DFT results

## bare Co(0001) surface relative to amorphous SiO2 with 4.1 OH nm⁻², initial uptake of tricarbonyl(trimethylenemethane)ruthenium after the inhibitor ethanol (100 Pa; a layer with a one-molecule gap in each cell wherever it stays), precursor supplied at 10 Pa
transition-state theory on optB88-vdW//r2SCAN+rVV10 (no better than guessing on published processes) results
remark: r2SCAN+rVV10 missed its lab check on sticking probabilities; first steps on ideal surfaces, not a film's selectivity; one patch of a glass that a learned potential made; the limits are for a further step that takes 1 s or no time; the reference surface relaxed to a lower form; the slab has a lower form; this approach missed its lab check on selectivity; uptake on Co(0001) is rough
lower limit of log_10[R_uptake(Co(0001))/R_uptake(SiO2)] at 250 °C: -5.0
lower limit of log_10[R_uptake(Co(0001))/R_uptake(SiO2)] at 350 °C: -4.2
upper limit of log10 of the uptake rate on Co(0001) over that on SiO2 at 250 °C: -2.8
upper limit of log10 of the uptake rate on Co(0001) over that on SiO2 at 350 °C: -0.3